DFT results

Within rev-vdW-DF2, H2O* on dmbd-precovered Ru(0001) (1.3 dmbd/nm²) (1.59 nm² cell, dmbd: 2,3-dimethylbutadiene) (remark: this method missed its lab check on clean surfaces; the clean surface's cell may differ in width) is found to have a change in adsorption energy from the clean surface (positive if weaker) of 0.04 eV. SiH3 on Cl-precovered Rh(211) (5.6 Cl/nm²) (simulation cell of 1.07 nm² in the surface plane) was studied in rev-vdW-DF2 (remark: this method missed its lab check on clean surfaces; an adsorbed state may be short-lived; a bond is so stretched that an adsorbate may be little more than its pieces), where its change in adsorption energy from the clean surface (positive if weaker) equals 0.40 eV. CH3CH(CH3)OH adsorbed on Mo(110) precovered with 1.1 PhMe per nm² (simulation cell of 1.75 nm² in the surface plane) was studied in RPBE//rev-vdW-DF2 (remark: the same calculation in rev-vdW-DF2 missed its lab check on clean surfaces; the clean surface's cell may differ in width), where its change in adsorption energy from the clean surface (positive if weaker) equals 0.08 eV. Within r2SCAN+rVV10//rev-vdW-DF2, adsorbed SiH2I on the Si-terminated CoSi2(111) slab with a preadsorbed iPr-dad coverage of 0.7 nm⁻² (1.49 nm² cell, iPr-dad: 1,4-diisopropyl-1,4-diazabutadiene) (remark: the same calculation in rev-vdW-DF2 missed its lab check on clean surfaces; the clean surface's cell may differ in width) is found to have a change in adsorption energy from the clean surface (positive if weaker) of -0.24 eV. Within RPBE//rev-vdW-DF2, AlCl3 adsorbed on Al-terminated RuAl(100) precovered with 2.5 Me-amd per nm² (1.61 nm² cell, Me-amd: N,N'-dimethylacetamidinate) (remark: the same calculation in rev-vdW-DF2 missed its lab check on clean surfaces; the layer rearranges into a higher form than its reference, and a lower one may exist; the clean surface's cell may differ in width) is found to have a change in adsorption energy from the clean surface (positive if weaker) of 1.20 eV. Within rev-vdW-DF2, AlCl3 on Al-terminated γ-TiAl(110) with 6.6 I nm⁻² preadsorbed (simulation cell of 1.37 nm² in the surface plane) (remark: this method missed its lab check on clean surfaces; the surface itself rearranges; may include a further rebuilding of the surface; it binds differently on the clean surface) is found to have a change in adsorption energy from the clean surface (positive if weaker) of 1.20 eV. Si2Cl6 on CoSi(100) (Co/Si termination) precovered by 1,4-diisopropyl-1,4-diazabutadiene at 0.6 per nm² (1.56 nm² cell, iPr-dad: 1,4-diisopropyl-1,4-diazabutadiene) was studied in rev-vdW-DF2 (remark: this method missed its lab check on clean surfaces; an adsorbed state may be short-lived; the clean surface's cell may differ in width), where its change in adsorption energy from the clean surface (positive if weaker) equals 0.14 eV. Within RPBE//rev-vdW-DF2, NH2NH adsorbed on the (211) face of iridium already covered with 1.6 cyclopentadienyl ligands per square nanometer (simulation cell of 1.82 nm² in the surface plane) (remark: the same calculation in rev-vdW-DF2 missed its lab check on clean surfaces; the clean surface's cell may differ in width) is found to have a change in adsorption energy from the clean surface (positive if weaker) of 0.15 eV. Within optB88-vdW//rev-vdW-DF2, Si2Cl6 adsorbed on the Si-terminated Mo3Si(110) surface pre-covered by 14.8 O nm⁻² (simulation cell of 1.35 nm² in the surface plane) (remark: the same calculation in rev-vdW-DF2 missed its lab check on clean surfaces; the surface itself rearranges; the layer rearranges into a lower form than its reference; the layer has a lower arrangement that the search missed; it binds differently on the clean surface) is found to have a change in adsorption energy from the clean surface (positive if weaker) of 0.19 eV. Within rev-vdW-DF2, SiH3CH3 adsorbed on Si-terminated C54-TiSi2(111) precovered with 15.4 F per nm² (1.36 nm² cell) (remark: this method missed its lab check on clean surfaces; the surface itself rearranges; the layer rearranges into a lower form than its reference; the layer has a lower arrangement that the search missed; may include a further rebuilding of the surface; it binds differently on the clean surface) is found to have a change in adsorption energy from the clean surface (positive if weaker) of 0.17 eV. Within optB88-vdW//rev-vdW-DF2, TiBr adsorbed on Al-terminated Al3Ti(110) precovered with 5.7 Al(CH3) per nm² (1.4 nm² cell) (remark: the same calculation in rev-vdW-DF2 missed its lab check on clean surfaces; the layer rearranges into a lower form than its reference; the program warned about an electronic state; the search may have missed a lower arrangement of the layer) is found to have a change in adsorption energy from the clean surface (positive if weaker) of -0.71 eV. Cu(hfac)(cod) adsorbed on Al-terminated θ-CuAl2(001) precovered with 21.9 Cu per nm² (1.83 nm² cell, cod: 1,5-cyclooctadiene, hfac: hexafluoroacetylacetonate) was studied in rev-vdW-DF2 (remark: this method missed its lab check on clean surfaces; the surface itself rearranges; the layer rearranges into a lower form than its reference; an adsorbed state may be short-lived; it may split as it lands; a bond is so stretched that an adsorbate may be little more than its pieces; the layer is metastable; the clean surface was searched harder than the layer), where its change in adsorption energy from the clean surface (positive if weaker) equals 1.04 eV.